TbMnN2 (P4/mmm)
functional: derived from VASP (r2SCAN) and from harmonic phonons (PBEsol)
volumetric heat capacity at 298 K (PBEsol, harmonic approximation): 2.68 MJ/(m³·K)

Pt3CdIn2 (P6/mmm)
functional: DFT (PBEsol)
phonon-limited resistivity along the most conductive direction at room temperature: 4.77 μΩ cm
ρ_max/ρ_min over crystal directions: 4.40
ρph(77 K) from Ziman's resistivity formula: 2.00 μΩ cm
temperature coefficient of the phonon-limited resistivity at room temperature: 0.35 % per K
Drude relaxation time at room temperature: 15.9 fs
plasma frequency (PBEsol): 5.59 eV

Ba(BH4)Br (R3m)
functional: r2SCAN meta-GGA
formation enthalpy: -0.9 eV per atom

Pb3Bi2Te6 (R-3m)
functional: HSE06 hybrid DFT
calculated smallest valence-to-conduction band separation at the same k-point: 0.99 eV

NbPb4Se2 (P3m1)
functional: r2SCAN+rVV10
spin polarization of the current (negative for minority spin): 0.0 %
vF (rms): 8.57 10⁵ m/s
ωp,min over all directions: 1.18 eV
ρλ: 17.1 10⁻¹⁶ Ω m²
resistivity × electron MFP, best axis: 11.7 10⁻¹⁶ Ω m²
ρλ along the worst axis: 194.2 10⁻¹⁶ Ω m²

HfZr3OCl4 (R3m)
functional: r2SCAN+rVV10
average volume per atom: 21 Å³/atom

ScTcRu (Imma)
functional: r2SCAN meta-GGA
average volume per atom: 16 Å³/atom

Heusler Ru2MnSi
functional: r2SCAN meta-GGA
formation enthalpy: -0.6 eV per atom

RbNa2 (Imma)
functional: r2SCAN meta-GGA
line resistivity at 8 nm linewidth and 300 K (square cross-section, r2SCAN): 46.7 μΩ cm

Tl3In3TeS2 (P31m)
functional: r2SCAN meta-GGA
calculated band gap: 0.8 eV

Zn4Se2I3Br (Pmm2)
functional: the Wannier-Mott model (on r2SCAN's masses and permittivity)
exciton radius in the hydrogenic Wannier-Mott model: 15.0 Å
Wannier–Mott exciton Rydberg energy Ry*: 0.099 eV

HgNbO3 (P-31m)
functional: r2SCAN+D4
lowest optical phonon frequency: -93 cm^-1
maximum zone-center phonon frequency with LO-TO splitting: 734 cm^-1

Tl5Cu9Te10 (I-4)
functional: r2SCAN meta-GGA
average volume per atom: 26 Å³/atom

CaCu2Si2 (I4/mmm)
functional: r2SCAN meta-GGA
line resistivity at 8 nm linewidth and 300 K (square cross-section, r2SCAN): 17.4 μΩ cm

GaGeTe3 (R-3)
functional: r2SCAN+rVV10
average volume per atom: 30 Å³/atom

SiAsH (Pnma)
functional: HSE06+D3
average volume per atom: 16 Å³/atom